Simulation summary

SrAuBi (P-6m2), (11-20) surface, 14.3 Å film | r²SCAN | electron work function 3.42 eV